Relaxed structures from a DFT study of the etch step (*Ge)GeH3 + H2O(g) → *GeH + GeH3(OH)(g) (H2O breaking the last Ge-Ge back bond) on Ge(111), with one H on each top Ge atom

They can include metastable forms, forms that only their symmetry keeps from distorting, and reference structures, such as a clean host or a free molecule. Many lattices were held, and may come from another functional. Learned potentials proposed many of the starting structures, and made any amorphous part.

A slab (55 Ge and 20 H atoms), relaxed in r2SCAN+rVV10 with the first 27 atoms held:
75
Lattice="11.9997 0 0 -5.9999 10.3921 0 0 0 25" pbc="T T F"
H 0 0 6
H 4 0 6
H 8 0 6
H -2 3.464 6
H 2 3.464 6
H 6 3.464 6
H -4 6.928 6
H 0 6.928 6
H 4 6.928 6
Ge 0 0 7.541
Ge 4 0 7.541
Ge 8 0 7.541
Ge -2 3.464 7.541
Ge 2 3.464 7.541
Ge 6 3.464 7.541
Ge -4 6.928 7.541
Ge 0 6.928 7.541
Ge 4 6.928 7.541
Ge 0 2.309 8.358
Ge 4 2.309 8.358
Ge 8 2.309 8.358
Ge -2 5.773 8.358
Ge 2 5.773 8.358
Ge 6 5.773 8.358
Ge -4 9.237 8.358
Ge 0 9.237 8.358
Ge 4 9.237 8.358
Ge -0.002 2.306 10.797
Ge 3.999 2.306 10.797
Ge 7.998 2.307 10.797
Ge -2.002 5.77 10.797
Ge 1.999 5.771 10.796
Ge 5.999 5.77 10.797
Ge -4 9.235 10.797
Ge -0.001 9.235 10.797
Ge 3.999 9.235 10.796
Ge 2 1.152 11.617
Ge 6 1.151 11.619
Ge 9.999 1.151 11.617
Ge 0 4.615 11.615
Ge 4 4.615 11.616
Ge 8 4.616 11.618
Ge -2 8.08 11.616
Ge 2 8.08 11.614
Ge 6 8.08 11.614
Ge 2.004 1.153 14.06
Ge 6.004 1.153 14.063
Ge 10.003 1.152 14.061
Ge 0.003 4.616 14.058
Ge 4.004 4.622 14.059
Ge 8.002 4.617 14.062
Ge -1.996 8.081 14.06
Ge 2.01 8.078 14.058
Ge 6 8.08 14.058
Ge -1.995 3.461 14.843
Ge 2.006 3.463 14.844
Ge 6.004 3.462 14.848
Ge -3.996 6.926 14.844
Ge 0.007 6.925 14.842
Ge -5.995 10.389 14.846
Ge -1.996 10.39 14.846
Ge 2.006 10.387 14.847
Ge 4.006 6.925 14.873
H 0.011 0.004 16.396
H -1.991 3.46 16.394
H 2.009 3.465 16.395
H 6.014 3.456 16.398
H -3.994 6.924 16.395
H 0.004 6.922 16.392
H -1.992 10.388 16.397
H 2.013 10.384 16.398
Ge 4.017 6.935 17.305
H 4.431 5.555 17.836
H 2.615 7.268 17.833
H 5.007 7.985 17.83

A slab (55 Ge and 20 H atoms), relaxed in r2SCAN+rVV10 with the first 27 atoms held:
75
Lattice="11.9997 0 0 -5.9999 10.3921 0 0 0 27.5" pbc="T T F"
H 0 0 6
H 4 0 6
H 8 0 6
H -2 3.464 6
H 2 3.464 6
H 6 3.464 6
H -4 6.928 6
H 0 6.928 6
H 4 6.928 6
Ge 0 0 7.541
Ge 4 0 7.541
Ge 8 0 7.541
Ge -2 3.464 7.541
Ge 2 3.464 7.541
Ge 6 3.464 7.541
Ge -4 6.928 7.541
Ge 0 6.928 7.541
Ge 4 6.928 7.541
Ge 0 2.309 8.358
Ge 4 2.309 8.358
Ge 8 2.309 8.358
Ge -2 5.773 8.358
Ge 2 5.773 8.358
Ge 6 5.773 8.358
Ge -4 9.237 8.358
Ge 0 9.237 8.358
Ge 4 9.237 8.358
Ge 0.003 2.308 10.796
Ge 4.002 2.308 10.795
Ge 8.002 2.307 10.795
Ge -1.998 5.77 10.795
Ge 2.002 5.774 10.795
Ge 6.001 5.77 10.795
Ge -3.997 9.236 10.795
Ge 0.003 9.236 10.794
Ge 4.003 9.236 10.795
Ge 2.004 1.153 11.614
Ge 6.003 1.153 11.613
Ge 10.004 1.153 11.614
Ge 0.004 4.617 11.614
Ge 4.001 4.616 11.613
Ge 8.002 4.616 11.614
Ge -1.996 8.08 11.611
Ge 2.005 8.082 11.613
Ge 6.004 8.079 11.61
Ge 2.003 1.155 14.056
Ge 6.004 1.154 14.056
Ge 10.004 1.155 14.058
Ge 0.002 4.619 14.058
Ge 4.001 4.621 14.057
Ge 8.002 4.617 14.058
Ge -1.996 8.083 14.052
Ge 2.011 8.079 14.056
Ge 6 8.079 14.053
Ge -1.997 3.464 14.847
Ge 2.002 3.463 14.846
Ge 6.002 3.463 14.845
Ge -3.994 6.928 14.839
Ge 0.007 6.929 14.839
Ge -5.996 10.389 14.841
Ge -1.995 10.39 14.841
Ge 2.005 10.39 14.844
Ge 4.008 6.926 14.868
H 8.004 0 16.395
H -1.994 3.462 16.397
H 2.003 3.455 16.396
H 6.006 3.456 16.396
H -3.986 6.928 16.389
H 0.004 6.93 16.39
H -5.991 10.387 16.392
H -1.991 10.385 16.392
Ge 4.035 6.911 17.29
H 2.855 6.101 17.823
H 5.334 6.282 17.792
H 3.938 8.339 17.826

A slab (55 Ge, 22 H and 1 O atoms), relaxed in r2SCAN+rVV10 with the first 27 atoms held:
78
Lattice="11.9997 0 0 -5.9999 10.3921 0 0 0 27.5" pbc="T T F"
H 0 0 6
H 4 0 6
H 8 0 6
H -2 3.464 6
H 2 3.464 6
H 6 3.464 6
H -4 6.928 6
H 0 6.928 6
H 4 6.928 6
Ge 0 0 7.541
Ge 4 0 7.541
Ge 8 0 7.541
Ge -2 3.464 7.541
Ge 2 3.464 7.541
Ge 6 3.464 7.541
Ge -4 6.928 7.541
Ge 0 6.928 7.541
Ge 4 6.928 7.541
Ge 0 2.309 8.358
Ge 4 2.309 8.358
Ge 8 2.309 8.358
Ge -2 5.773 8.358
Ge 2 5.773 8.358
Ge 6 5.773 8.358
Ge -4 9.237 8.358
Ge 0 9.237 8.358
Ge 4 9.237 8.358
Ge 0.001 2.309 10.791
Ge 3.996 2.31 10.793
Ge 8 2.311 10.793
Ge -2.002 5.773 10.793
Ge 2.003 5.778 10.801
Ge 5.997 5.772 10.794
Ge -4.001 9.237 10.791
Ge 0.009 9.231 10.8
Ge 3.994 9.232 10.8
Ge 2 1.152 11.611
Ge 5.999 1.152 11.6
Ge 10.002 1.153 11.602
Ge 0.002 4.618 11.603
Ge 4 4.616 11.621
Ge 7.998 4.619 11.613
Ge -1.998 8.083 11.603
Ge 6.002 8.082 11.606
Ge 2.004 8.078 11.661
Ge 5.994 1.16 14.039
Ge 10.012 1.16 14.042
Ge 0.001 4.609 14.043
Ge -2.01 8.085 14.04
Ge 5.988 8.074 14.045
Ge 2 1.154 14.054
Ge 3.999 4.63 14.062
Ge 7.994 4.617 14.056
Ge 2.014 8.074 14.129
Ge 8.004 0.025 14.826
Ge -2.001 3.465 14.835
Ge 2.003 3.464 14.843
Ge 5.994 3.46 14.845
Ge -0.021 6.914 14.829
Ge 7.996 6.929 14.835
Ge -1.996 10.389 14.834
Ge 6.003 10.382 14.836
Ge 4.021 6.917 14.92
H 8.02 0.127 16.381
H 6.003 3.445 16.394
H -1.992 3.459 16.386
H 1.988 3.462 16.392
H -0.12 6.85 16.381
H -3.979 6.936 16.384
H -1.984 10.382 16.385
H 5.997 10.39 16.386
Ge 4.393 6.746 17.313
H 5.76 6.057 17.423
H 0.887 7.897 17.598
H 1.795 9.118 17.619
H 3.353 5.864 17.985
H 4.486 8.122 17.952
O 1.71 8.227 17.978

A slab (55 Ge, 22 H and 1 O atoms), relaxed in r2SCAN+rVV10 with the first 27 atoms held:
78
Lattice="11.9997 0 0 -5.9999 10.3921 0 0 0 27.5" pbc="T T F"
H 0 0 6
H 4 0 6
H 8 0 6
H -2 3.464 6
H 2 3.464 6
H 6 3.464 6
H -4 6.928 6
H 0 6.928 6
H 4 6.928 6
Ge 0 0 7.541
Ge 4 0 7.541
Ge 8 0 7.541
Ge -2 3.464 7.541
Ge 2 3.464 7.541
Ge 6 3.464 7.541
Ge -4 6.928 7.541
Ge 0 6.928 7.541
Ge 4 6.928 7.541
Ge 0 2.309 8.358
Ge 4 2.309 8.358
Ge 8 2.309 8.358
Ge -2 5.773 8.358
Ge 2 5.773 8.358
Ge 6 5.773 8.358
Ge -4 9.237 8.358
Ge 0 9.237 8.358
Ge 4 9.237 8.358
Ge -0.001 2.311 10.793
Ge 4.002 2.312 10.788
Ge 8.001 2.308 10.792
Ge -1.999 5.775 10.793
Ge 2.002 5.777 10.796
Ge 6.001 5.779 10.797
Ge -4.003 9.234 10.796
Ge 0.006 9.236 10.795
Ge 4.005 9.233 10.8
Ge 2.004 1.155 11.596
Ge 6 1.155 11.605
Ge 10.001 1.152 11.609
Ge 0.003 4.621 11.61
Ge 4.003 4.618 11.609
Ge 8.002 4.617 11.604
Ge -1.996 8.085 11.609
Ge 2.006 8.083 11.628
Ge 6.004 8.083 11.643
Ge 2.011 1.163 14.034
Ge 6.001 1.158 14.046
Ge 4.004 4.619 14.047
Ge 8.004 4.616 14.045
Ge 9.997 1.155 14.052
Ge 0.005 4.622 14.053
Ge -1.992 8.085 14.05
Ge 2.009 8.085 14.076
Ge 6.005 8.077 14.099
Ge 0.013 0.016 14.825
Ge 4.003 0.003 14.834
Ge 7.995 0.007 14.845
Ge -1.995 3.463 14.833
Ge 2.006 3.464 14.835
Ge 6.005 3.466 14.838
Ge -3.979 6.918 14.847
Ge 0.006 6.929 14.849
Ge 4.001 6.914 14.86
H 3.994 0.006 16.385
H 7.97 0.038 16.392
H 0.044 0.082 16.379
H 2.008 3.448 16.385
H 6.009 3.468 16.389
H 10.003 3.456 16.385
H 3.985 6.85 16.398
H -3.933 6.883 16.395
H 0 6.923 16.399
H 4.051 10.052 17.482
H 6.286 8.018 17.611
O 3.85 9.201 17.887
Ge 5.298 8.5 18.675
H 4.739 7.339 19.483
H 5.956 9.556 19.565

A slab (55 Ge, 22 H and 1 O atoms), relaxed in r2SCAN+rVV10 with the first 27 atoms held:
78
Lattice="11.9997 0 0 -5.9999 10.3921 0 0 0 27.5" pbc="T T F"
H 0 0 6
H 4 0 6
H 8 0 6
H -2 3.464 6
H 2 3.464 6
H 6 3.464 6
H -4 6.928 6
H 0 6.928 6
H 4 6.928 6
Ge 0 0 7.541
Ge 4 0 7.541
Ge 8 0 7.541
Ge -2 3.464 7.541
Ge 2 3.464 7.541
Ge 6 3.464 7.541
Ge -4 6.928 7.541
Ge 0 6.928 7.541
Ge 4 6.928 7.541
Ge 0 2.309 8.358
Ge 4 2.309 8.358
Ge 8 2.309 8.358
Ge -2 5.773 8.358
Ge 2 5.773 8.358
Ge 6 5.773 8.358
Ge -4 9.237 8.358
Ge 0 9.237 8.358
Ge 4 9.237 8.358
Ge -0.002 2.311 10.794
Ge 3.999 2.309 10.793
Ge 8 2.311 10.799
Ge -2.006 5.767 10.798
Ge 1.999 5.776 10.793
Ge 6.006 5.768 10.797
Ge -4.001 9.24 10.792
Ge 0 9.233 10.793
Ge 3.998 9.237 10.793
Ge 6 1.15 11.606
Ge 1.999 1.156 11.611
Ge 10.001 1.152 11.616
Ge 0.002 4.619 11.611
Ge 4 4.618 11.604
Ge 7.999 4.615 11.644
Ge -2.002 8.079 11.606
Ge 2.003 8.082 11.617
Ge 6 8.08 11.601
Ge 6.002 1.144 14.048
Ge 3.995 4.62 14.044
Ge -1.989 8.083 14.047
Ge 5.993 8.083 14.042
Ge 1.999 1.151 14.052
Ge 10 1.154 14.059
Ge -0.002 4.613 14.051
Ge 8.009 4.611 14.1
Ge 2.007 8.077 14.063
Ge 2.001 3.461 14.838
Ge 5.989 3.453 14.832
Ge -3.998 6.943 14.826
Ge 0.005 6.919 14.843
Ge -1.999 10.389 14.836
Ge 2.004 10.388 14.849
Ge 6.001 10.388 14.843
Ge -1.985 3.454 14.868
Ge 4.009 6.921 14.861
H 7.997 0 16.399
H -1.953 3.442 16.411
H 5.932 3.416 16.386
H 2.009 3.458 16.388
H -0.002 6.922 16.393
H -3.996 7.016 16.381
H -5.987 10.38 16.393
H -1.992 10.385 16.386
Ge 4.094 6.886 17.28
H 7.988 5.496 17.628
H 5.352 6.133 17.724
H 7.229 4.193 17.812
H 4.159 8.305 17.839
H 2.872 6.172 17.852
O 8.08 4.608 17.992

A slab (55 Ge, 22 H and 1 O atoms), relaxed in r2SCAN+rVV10 with the first 27 atoms held:
78
Lattice="11.9997 0 0 -5.9999 10.3921 0 0 0 27.5" pbc="T T F"
H 0 0 6
H 4 0 6
H 8 0 6
H -2 3.464 6
H 2 3.464 6
H 6 3.464 6
H -4 6.928 6
H 0 6.928 6
H 4 6.928 6
Ge 0 0 7.541
Ge 4 0 7.541
Ge 8 0 7.541
Ge -2 3.464 7.541
Ge 2 3.464 7.541
Ge 6 3.464 7.541
Ge -4 6.928 7.541
Ge 0 6.928 7.541
Ge 4 6.928 7.541
Ge 0 2.309 8.358
Ge 4 2.309 8.358
Ge 8 2.309 8.358
Ge -2 5.773 8.358
Ge 2 5.773 8.358
Ge 6 5.773 8.358
Ge -4 9.237 8.358
Ge 0 9.237 8.358
Ge 4 9.237 8.358
Ge 0.003 2.308 10.79
Ge 4.001 2.309 10.796
Ge 7.998 2.306 10.795
Ge -2.001 5.773 10.796
Ge 2.002 5.773 10.795
Ge 6 5.772 10.796
Ge -3.998 9.237 10.796
Ge -0.003 9.236 10.797
Ge 4.001 9.234 10.794
Ge 2.002 1.154 11.611
Ge 5.999 1.151 11.621
Ge 10.004 1.153 11.603
Ge 0.001 4.615 11.605
Ge 4.002 4.617 11.618
Ge 8 4.615 11.613
Ge -1.999 8.08 11.622
Ge 1.999 8.081 11.612
Ge 6.003 8.081 11.615
Ge 10.009 1.153 14.042
Ge 0 4.605 14.046
Ge 2.003 1.149 14.051
Ge 5.99 1.147 14.069
Ge 3.999 4.616 14.063
Ge 7.996 4.613 14.057
Ge -2.008 8.088 14.071
Ge 2.007 8.074 14.057
Ge 5.998 8.077 14.059
Ge 8.01 0.001 14.823
Ge 1.998 3.456 14.845
Ge 10 3.459 14.838
Ge -0.001 6.915 14.824
Ge -5.996 10.39 14.843
Ge 3.992 0 14.871
Ge 6 3.457 14.855
Ge 4.004 6.921 14.868
Ge 7.998 6.919 14.852
H 0.005 0.007 16.393
H 3.976 0.013 16.413
H 8.069 0.024 16.377
H -1.988 3.453 16.388
H 1.991 3.453 16.395
H 6.009 3.456 16.405
H 0.011 6.85 16.38
H 7.992 6.912 16.402
Ge 3.985 6.944 17.291
H 0.088 8.408 17.537
H 5.135 6.107 17.846
H 2.663 6.371 17.801
H 4.122 8.381 17.795
H 0.718 9.749 17.874
O -0.096 9.246 17.979

A slab (55 Ge, 22 H and 1 O atoms), relaxed in r2SCAN+rVV10 with the first 27 atoms held:
78
Lattice="11.9997 0 0 -5.9999 10.3921 0 0 0 27.5" pbc="T T F"
H 0 0 6
H 4 0 6
H 8 0 6
H -2 3.464 6
H 2 3.464 6
H 6 3.464 6
H -4 6.928 6
H 0 6.928 6
H 4 6.928 6
Ge 0 0 7.541
Ge 4 0 7.541
Ge 8 0 7.541
Ge -2 3.464 7.541
Ge 2 3.464 7.541
Ge 6 3.464 7.541
Ge -4 6.928 7.541
Ge 0 6.928 7.541
Ge 4 6.928 7.541
Ge 0 2.309 8.358
Ge 4 2.309 8.358
Ge 8 2.309 8.358
Ge -2 5.773 8.358
Ge 2 5.773 8.358
Ge 6 5.773 8.358
Ge -4 9.237 8.358
Ge 0 9.237 8.358
Ge 4 9.237 8.358
Ge 0.005 2.307 10.79
Ge 4.004 2.31 10.796
Ge 8 2.308 10.795
Ge -2.001 5.77 10.795
Ge 2.002 5.776 10.795
Ge 6 5.773 10.796
Ge -4.001 9.236 10.795
Ge 0 9.239 10.795
Ge 4 9.236 10.795
Ge 2.005 1.153 11.611
Ge 6.002 1.153 11.622
Ge 10.005 1.155 11.604
Ge 0.004 4.614 11.603
Ge 4.002 4.619 11.617
Ge 8 4.616 11.614
Ge -1.999 8.08 11.611
Ge 1.998 8.084 11.617
Ge 6.001 8.081 11.616
Ge 10 1.151 14.042
Ge -0.001 4.602 14.042
Ge 2.003 1.151 14.053
Ge 6.01 1.151 14.069
Ge 4 4.623 14.061
Ge 7.999 4.614 14.059
Ge -2.003 8.078 14.056
Ge 2.007 8.087 14.064
Ge 5.995 8.079 14.061
Ge 0.001 0.001 14.838
Ge 2.003 3.46 14.842
Ge 10 3.455 14.84
Ge 0.003 6.91 14.817
Ge 7.999 6.923 14.845
Ge -1.995 10.388 14.84
Ge 8.015 0.004 14.859
Ge 6 3.462 14.852
Ge 3.999 6.927 14.873
H 0.006 0.01 16.388
H 8.058 0.027 16.4
H -1.987 3.453 16.39
H 1.998 3.454 16.393
H 6.009 3.466 16.402
H -0.021 6.838 16.373
H -3.994 6.923 16.397
H -2.014 10.386 16.395
Ge 3.943 6.956 17.294
H 0.373 8.204 17.639
H 2.548 6.547 17.769
H 4.255 8.356 17.814
H 4.961 5.968 17.861
O 0.458 9.088 18.016
H -0.437 9.44 17.989
